When the recoil ejection of SiF from the surface of Si0.5Ge0.5(100)-(2×1) with one H per dimer atom and 1.6 F per nm² substituted for H (kick along the outward normal to the group SiF as a whole, which has 1 Si-Si and 2 Si-Ge bonds to the surface and whose Si lies 1.55 Å below the highest atom, 1.22 nm² cell at 0 K) is calculated with r2SCAN, the length of its Si-Si bond to the surface (before the kick) is 2.34 Å, the mean Si–Ge anchoring bond length, pre-kick is 2.42 angstrom, the length of the group's internal Si-F bond before the kick is 1.62 angstrom and the initial net Bader charge of the group is 0.14 e. We ran r2SCAN ΔSCF on r2SCAN+rVV10 geometries on a surface N atom (bonded to 3 Ti, and to Si of the adsorbate; level with the adsorbate-free surface's top heavy atom) beside the adsorbed product of the step N-H* + SiH3(NiPr2) → N-SiH3* + HNiPr2 on TiN(111) with a full NH adlayer extending the nitrogen sublattice (coverage 1.08 per nm²) (remark: its lab check passed, but had no case like this; an idealized termination; the product may have lower forms) and found that its N 1s binding energy (referenced to the Fermi level, calibrated to one measured line) is 396.47 eV, its binding energy offset of the nitrogen 1s photoemission peak from the substrate's own peak is -0.75 eV, its initial-state contribution to the N 1s core-level shift relative to the substrate peak is -1.17 eV and its screening component of the substrate-referenced nitrogen 1s binding-energy shift is 0.42 eV. We ran HSE06//r2SCAN+rVV10 on the reaction O(g) → O(surface) on initially bare InP(110), after adsorbing 16.3 O per nm² (1.47 nm² cell) (remark: r2SCAN+rVV10 missed its lab check on metals; a rebuilt layer, which a real surface needn't reach) and found that its mean energy of reaction for building up this coverage from zero is -5.65 eV. We ran r2SCAN molecular dynamics on a PKA on the As sublattice of ordered In0.5Ga0.5As (CuAu-ordered zinc blende structure, bonded to 2 Ga and 2 In, 144-atom cell at 0 K, kicked about 3° off [-1-1-1], 2° from pointing at a bonded neighbour, on a line that passes 0.1 Å from the In atom 2.6 Å ahead) and found that its highest kinetic energy reached by any atom except the primary knock-on atom after a recoil of 6.91 eV is 4.3 eV, its highest kinetic energy reached by any atom except the primary knock-on atom after a recoil of 8.29 eV is 5.4 eV, its highest kinetic energy reached by any atom except the primary knock-on atom after a recoil of 9.95 eV is 6.7 eV, its highest kinetic energy reached by any atom except the primary knock-on atom after a recoil of 10.9 eV is 7.4 eV and its highest kinetic energy reached by any atom except the primary knock-on atom after a recoil of 11.9 eV is 8.2 eV. When the oxygen vacancy (V_O) close to the interface of ZnO(11-20) with amorphous Al2O3 (5.5 Å into the ZnO from interface 1, at a site bonded to 4 Zn) is calculated with HSE06 (remark: one site in one model; this method missed its lab check), the trap energy E_T − E_V for the +2/0 transition, with respect to the ZnO valence band is 1.63 eV, the trap level (+2/0) below E_C of ZnO is 0.89 eV, the thermodynamic charge-state transition energy (+2/0) measured from the valence band top of amorphous Al2O3 is 1.40 eV and the thermodynamic transition level (+2/0), energy below the conduction band minimum of amorphous Al2O3 is 4.04 eV. We ran RPBE on r2SCAN geometries on diffusion of interstitial Ir in Mo3Si [Pm-3n, cubic] (remark: not checked against measurements) and found that its E_m (3D) is 1.44 eV and its solution energy at the highest saddle point, relative to bulk Ir is 6.72 eV. We ran PBE0-D3(BJ) on r2SCAN+rVV10 geometries on the reaction Si-N + HCl → Si-Cl + H-N of one molecule with one Si-N bond in non-crystalline SiCN hydrogenated to 21 at.% H (cell formula Si46N32C26H28) (at one 1.71 Å bond picked for a low transition state and as typical, with the attacked Si bonded to 1 H and 3 N, and the leaving N to 1 H and 2 Si at angles of 92° and 131° to the bond) (remark: the glass is a bond-switching model; this glass's gap and easiest reactions may be those of defects; the attacked bond doesn't fully break) and found that its computed supercell band gap at Γ in the product state is 3.14 eV. When the reaction Si-O + CH3OH → Si-OCH3 + H-O of one molecule with one Si-O bond in methyl-terminated OSG (SiCOH) with Me/Si ≈ 0.33 (Si30C10O55H30 cell) (at one 1.64 Å bond picked as typical, with the attacked Si bonded to 3 O and 1 C, and the leaving O to 2 Si at an angle of 132° to the bond) is calculated with r2SCAN+rVV10 (remark: this method missed its lab check on reaction energies; the glass is a bond-switching model), the Δ_rE relative to the infinitely separated molecule and glass, negative if exoergic is 0.19 eV. When the reaction H(g) + F* → HF(g) (abstraction by a radical) at a surface C atom on otherwise H-covered diamond(110) (a neighbouring C bears H, 1.07 nm² cell) is calculated with transition-state theory on ωB97M-V//r2SCAN+rVV10 with a CCSD(T) cluster correction (remark: r2SCAN+rVV10 missed its lab check on barriers), the log10 of the number of barrier crossings per second per free site from the gas at 1 Torr, 700 °C is 0.1, the log10 of the number of barrier crossings per second per free site from the gas at 1 Torr, 900 °C is 1.1 and the log10 of the number of barrier crossings per second per free site from the gas at 1 Torr, 1100 °C is 1.8. We ran HSE06 on r2SCAN+rVV10 geometries on planar-constrained hexagonal h-Al0.75Sc0.25N with 8.33% of the cations replaced by Ca and 8.33% by Ti (stress-free, one quasi-random Al28Sc12Ti4Ca4N48 cell) (remark: this method missed its lab check) and found that its computed bandgap energy (counting any defect levels) is 2.13 eV. We ran r2SCAN on Ta substituting for Si at the (211) twin boundary in C11b WSi2 (one solute atom per 0.85 nm²) (remark: not checked against measurements) and found that its Rice-Wang change in work of separation per solute atom, solute left in its as-cleaved position (negative if embrittling) is 1.34 eV, its W_sep(segregated) − W_sep(clean), as-cleaved solute position is 0.25 J/m2 and its ΔE_seg,surf vs substitutional site in bulk WSi2, as-cleaved solute position, negative if bound is -1.77 eV. We ran r2SCAN on the Mo(110)/BCC Ta(110) coincidence interface doped with Fe (one solute atom per 0.63 nm², matched at 9:8 surface cells, rotated by 19.5°, Ta strained by 1.1% and 1.1%) (remark: not checked against measurements; an idealized interface, with no sites tried inside the Ta; an atom of the conductor has entered the other material) and found that its solute binding energy at the most stable site relative to a substitutional site in bulk Mo, negative if bound is -0.47 eV. When hydrogen interstitial (H_i) in amorphous In-Zn oxide with In:Zn = 5:1 (174-atom sample no. 4) is calculated with HISS + transition-state theory with r2SCAN prefactors (remark: a learned potential made the glass; the activation energy is too high, to judge by measurements), the log10 of the defect diffusivity in cm²/s, charge +1, 100 °C is -20.9, the log10 of the defect diffusivity in cm²/s, charge +1, 200 °C is -16.6, the log10 of the defect diffusivity in cm²/s, charge +1, 300 °C is -13.8 and the log10 of the defect diffusivity in cm²/s, charge +1, 400 °C is -11.8. When an O atom (bonded to 3 In and 1 Zn at 1.94 to 2.36 Å) in In-Ga-Zn oxide (amorphous, 5:1:3 metal atomic ratio) (defect-free, quenched sample 5) is calculated with r2SCAN (remark: such values missed their lab check; a learned potential made the glass), the nuclear quadrupole coupling constant C_Q of ¹⁷O is 2.26 MHz and the quadrupole asymmetry parameter η is 0.14. We ran HSE06 ΔSCF on r2SCAN+rVV10 geometries on a C atom (in CH3; bonded to 3 H, and to Si of the surface; one of 2 alike) of reacted AlMe3 (split into CH3Al (on N) and 2 × CH3 (on Si)) on pristine β-Si3N4(10-10) (coverage 0.76 per nm²) (remark: its lab check passed, but had no case like this; other products may be lower) and found that its C 1s binding energy (referenced to the vacuum level of the adsorbate-free surface, calibrated to one measured line) is 290.16 eV. We ran r2SCAN+rVV10 on initially bare Ag(111), after adsorbing 27.8 H per nm² (0.86 nm² cell) (remark: a rebuilt layer, which a real surface needn't reach) and found that its avg. Bader charge of added H (bonded to 4 Ag, ≥1 of them > 0.6 Å above it) is -0.25 e and its ⟨d(H–Ag)⟩ for added H with 4-fold Ag coordination and at least one bonded Ag more than 0.6 Å above it is 1.935 angstrom. We ran RPBE//r2SCAN+rVV10 on the etch step *HfF2 + HF(g) → *HfF2-F + H (on 1 O), where F is shared with Hf (HF splitting its H-F bond; once the site has reacted with 2 HF) on uncovered monoclinic HfO2 (001) (1.06 nm² cell) (remark: not checked against measurements; a barrierless path may exist; a higher saddle may lie on the way; a lower path may exist; the saddle covers only a later part of the step; the saddle may be that of another motion; the surface is metastable, as it has a lower form) and found that its activation energy from the adsorbed state is 0.14 eV and its energy of the transition state relative to the isolated reactants is 0.08 eV. We ran r2SCAN-D4//ωB97X-D3(BJ) on the gas-phase DEA channel V(NCO)4 + e⁻ → V(NCO)3⁻ + NCO (remark: not checked against measurements) and found that its minimum energy thermochemically required for the reaction at 0 K is 0.97 eV. When an O atom (bonded to 2 In and 1 Ga; 2.65 Å from the defect) at an O vacancy (charge +2; the missing O was bonded to 1 In and 2 Ga; nearest metals Ga at 2.1 Å, In at 2.2 Å, Ga at 2.6 Å, Ga at 2.8 Å and In at 3.6 Å) in amorphous ternary oxide containing indium and gallium in a mole ratio of 2 to 1 is calculated with LAK on r2SCAN geometries (remark: such values missed their lab check; a learned potential made the glass; includes a lasting rearrangement of the glass; the sign means little, as η is near 1), the nuclear quadrupole coupling constant C_Q of ¹⁷O is -4.57 MHz. When Br on S's site in galena (PbS) [Fm-3m] is calculated with r2SCAN+rVV10, the Q_Bader(Br), q = +1 is -0.64 e. When Cd on Ga's site next to a vacancy of P in zinc-blende GaP [F-43m] (charge 0) is calculated with r2SCAN (remark: such values missed their lab check, which had only other elements; one k-point can split like atoms by about 0.3 eV), the mean initial-state Ga 2p binding energy shift of 2 atoms at 2.6 Å from the defect centre, relative to the pristine crystal is 0.65 eV, the initial-state Ga 2p core-level shift ΔE_B with respect to the perfect crystal for the atom at 2.8 Å from the defect centre is 0.76 eV, the initial-state P 2p core-level binding-energy shift relative to the perfect crystal (single atom 3.2 Å from the defect center, lower value of the 2 inequivalent sites at that distance) is -0.42 eV, the phosphorus 2p initial-state chemical shift in binding energy, referenced to the perfect lattice and averaged over the 2 atoms in the higher-valued of 2 distinct sets lying 3.2 Å from the centre of the defect is -0.36 eV, the initial-state P 2p core-level binding energy shift relative to the pristine crystal, averaged over 4 atoms at 3.9 Å from the defect center (lower value of 2 inequivalent site types at that distance) is 0.07 eV and the phosphorus 2p initial-state chemical shift in binding energy, referenced to the perfect lattice and averaged over the 2 atoms in the higher-valued of 2 distinct sets lying 3.9 Å from the centre of the defect is 0.14 eV. When a C atom (in C2H6N; bonded to 3 H and N; one of 2 alike) of reacted Hf(NMe2)4 (split into C6H18HfN3 (on Mo and O) and C2H6N (on Mo)) on O(2×1)/Mo(110) with threefold-hollow adsorption at θ_O = 0.5 (coverage 0.89 per nm²) is calculated with r2SCAN ΔSCF on r2SCAN+rVV10 geometries (remark: not checked against measurements; other products may be lower), the core-level C 1s binding-energy shift (relative to C bonded to 3 H and N in gaseous Hf(NMe2)4, a mean over 8 such atoms, after adding the adsorbate-free surface's work function) is -0.61 eV, the initial-state part of the C 1s shift (relative to C bonded to 3 H and N in gaseous Hf(NMe2)4, a mean over 8 such atoms, after adding the adsorbate-free surface's work function) is 1.58 eV and the final-state (screening) part of the C 1s shift (relative to C bonded to 3 H and N in gaseous Hf(NMe2)4, a mean over 8 such atoms, after adding the adsorbate-free surface's work function) is -2.19 eV. When a free-standing (010) film of 6 cation layers cut from polar orthorhombic (Pca21) ZrO2 (polar axis c, 2×1 cell, bare, doped with 1 Si for Zr per 54 Å² cell, dopants in the outermost cation layer) is calculated with r2SCAN+rVV10 (remark: not checked against measurements; the k-mesh can miss a band edge), the vacuum level on the side nearer the dopants minus the valence band edge energy is 7.87 eV, the IP (far surface) is 7.99 eV, the electron affinity E_ea of the film face nearer the dopant atoms is 3.81 eV, the χ (surface far from the dopants) is 3.93 eV and the computed bandgap energy (counting any surface states) is 4.06 eV. We ran harmonic transition-state theory on optB88-vdW//rev-vdW-DF2 on Ta(CH3)3(NH)Cl2* → Ta(CH3)2(NH)Cl2* + CH3* on TaN(10-11) (ε phase, N-term.) (remark: the same calculation in rev-vdW-DF2 missed its lab check on barriers) and found that its log10 of the forward rate coefficient in s⁻¹ at 200 °C is 11.5, its log10 of the forward rate coefficient in s⁻¹ at 300 °C is 11.7, its log10 of the forward rate coefficient in s⁻¹ at 400 °C is 11.8 and its log10 of the site-normalized backward rate constant in s⁻¹ at unit coverages, 300 °C is -5.2.